Calculated properties

formula & symmetry & case & method & remark & result \\
\hline
Fe$_{2}$RuZn$_{3}$ & P4/mmm & in the Fe$_{2}$RuAl$_{3}$ lattice & r2SCAN & doubtful: it relaxed to a cell whose proportions differ from the given one's by over 8% & density of states within about 0.2 eV of the Fermi level 0.534 states/eV per atom; spin polarisation near the Fermi level -54.25 %; largest spin moment on one atom 2.871 μB \\
Ca$_{3}$In$_{2}$O$_{6}$ & I4/mmm & - & LDA & doubtful: it includes the strain energy of another functional's geometry & formation energy -2.49 eV per atom \\
Co$_{7}$Al$_{2}$ & P$\bar{3}$m1 & - & PBEsol & - & volume 10.9 Å³ per atom \\
Sb$_{3}$S$_{2}$ & R$\bar{3}$m & - & LDA & - & density of states within about 0.2 eV of the Fermi level 0.598 states/eV per atom \\
MgHg3O4 & Pmmm & - & HSE06 & - & calculated band gap 0.00 eV \\
Mg$_{6}$Pd$_{2}$Al & P$\bar{3}$m1 & - & r2SCAN+SOC & - & volume 18.0 Å³ per atom \\
CaLaAuCu & F$\bar{4}$3m & - & LDA & - & formation energy -0.46 eV per atom \\
W4Pt & R-3m & - & r2SCAN+SOC & - & formation energy 0.18 eV per atom \\